hexagonal PdBi (P6_3/mmc, no. 194) by phonons alone in r2SCAN, at 300 K -> electron mean free path λ at 300 K (r2SCAN) 9.9 nm
Cu2MgSiTe4 (I-42m), gap: HSE06, wavelength: 1310, height: 262 by an index that was given by hand (remark: with an index that was given by hand) -> smallest distance between the centers of two waveguides for 1310 nm light 997 nm, max. principal RI (λ = 1310 nm) 3.12
orthorhombic bismuth metasilicate (Cmc2_1, no. 36) by r²SCAN -> formation energy from the elements -1.99 eV/atom
alpha-dizirconium oxide phosphate by r²SCAN -> formation energy from the elements -3.09 eV/atom
SrV2O5 (Pmmn) by r²SCAN -> compression modulus 71 GPa
tetragonal Nd5Bi4Te (I4/m, no. 87) by r2SCAN+rVV10 -> volume per atom 33.6 Å3/atom
monoclinic GeNb2O6 (C2/c, no. 15) by HSE06, on the structure from r2SCAN, of the electrons alone, at long wavelengths -> birefringence Δn calculated with HSE06 0.231, refractive index from the HSE06 hybrid functional 2.346
hexagonal TlScS2 (P6_3/mmc, no. 194) by r2SCAN+rVV10 -> ρ 5.71 g/cm^3, energy above the lowest-energy combination of other phases -30 meV per atom, E_coh 4.79 eV/atom